Calculated properties

formula & system & method & remark & net Hf deposition per ALD cycle at 100 °C [atoms/nm²] & net Si deposition per ALD cycle at 100 °C [atoms/nm²] & net Hf deposition per ALD cycle at 200 °C [atoms/nm²] & net Si deposition per ALD cycle at 200 °C [atoms/nm²] \\
\hline
thermal ALD of HfSi on HfSi(210) with Si termination (lattice axes b < c < a), HfF$_{4}$ then SiHCl$_{3}$ then H$_{2}$ & doses: 10 Pa for 2 s then 100 Pa for 10 s then 100 Pa for 10 s, with 5 s purges & a mean-field microkinetic model on RPBE//rev-vdW-DF2 (worse than guessing on published processes) & this model missed its lab check; some by-products' volatility is assumed; no growth of HfSi; that may be false, as this functional puts deposition too far uphill; not yet steady & 0.00 & 0.023 & 0.00 & 0.036 \\